DFT results

crystal  case  functional  remark  mean S-Al ICOHP for added sulfur bonded to 3 Al [eV]  mean ICOBI per S–Al bond, added S with 3 Al neighbors
initially bare α-Al2O3(0001), after replacing 10.2 O per nm² by S  1.37 nm² cell  r2SCAN+rVV10  a rebuilt layer, which a real surface needn't reach; from a provisional projection  -4.95  0.69